Zr2Ti2GeSi in P4mm (+2% equibiaxial strain in (001)) was studied in AM05, where its DOS within ~0.2 eV of EF equals 0.884 states/eV per atom, its strain energy per atom equals 11.81 meV per atom and its average in-plane stress (tensile positive) equals 5.124 GPa.
SrAg2Zn2 in I4/mmm was studied in LDA (VWN), where its theoretical electronic band gap equals 0.00 eV.
Within DFT (PBEsol), In2Ga2Al3Sb7 in R3m is found to have a bulk modulus K of 49 GPa.
V3SnN in Pm-3m was studied in HSE12s, where its bulk modulus K equals 226 GPa.
Sc2GaN3 in I4/mmm was studied in DFT (PBEsol), where its theoretical smallest valence-to-conduction band gap at the same k-point equals 0.372 eV.
Within hybrid DFT (HSE06), Zn2In2O5 in R3m is found to have a unit-cell edge length a of 3.429 angstrom, a c-axis lattice parameter of 34.24 angstrom, a D_calc of 6.293 g cm⁻³ and a mean nearest-neighbour (NN) spacing of 2.015 angstrom.
Within hybrid DFT (HSE06), TiNi4 in I4/m (remark: without LO-TO splitting) is found to have a highest phonon wavenumber at q = 0 (without LO–TO splitting) of 243 cm⁻¹.
Within DFT (PBEsol), NiCuAl2 in R3m is found to have a C33 of 299.9 GPa, a C44 of 66.79 GPa, an intraband plasma frequency ωp (isotropic average) of 5.890 eV, a ħω_p,ab of 5.306 eV, a bare c-axis plasma frequency ωp,c of 6.911 eV and a mean ρ0 × λ over crystal directions of 10.65 10⁻¹⁶ Ω m².